First-principles data

Sc2RuTe2 (space group I-42d)
functional: HSE06
calculated bandgap energy: 0.00 eV

cubic thorium cobalt hydride (ThCoH₃) (space group Pm3̄m)
functional: r2SCAN
calculated bandgap energy: 0.00 eV

rhombohedral calcium silicofluoride (CaSiF₆) (space group R3̄)
functional: r²SCAN+rVV10
low-frequency dielectric constant: 4.9

triclinic Re₂Sb₄O₁₃ (space group P1̄)
functional: r²SCAN+rVV10
ρ: 6.00 g cm⁻³
formation energy with respect to competing phases: 41 meV per atom
cohesive energy (E_coh): 4.97 eV atom⁻¹

CaAlSi (space group I41md)
functional: r²SCAN+rVV10
ΔHf: -0.44 eV atom⁻¹

Hg3TaOF5 (space group Cm)
functional: r²SCAN+rVV10
net magnetic moment μ: 0.00 μB per atom

monoclinic sodium titanium oxide (Na₂TiO₃) (space group C2/c)
functional: HSE06
ΔHf: -2.47 eV atom⁻¹
experiment: Na2TiO3 (cubic, Fm-3m): formation enthalpy -1552.7 kJ/mol, or -2.6821 eV/atom (298 K)

MgCd(SCN)4 (space group I-4)
functional: r2SCAN
average volume per atom: 20.0 Å³ per atom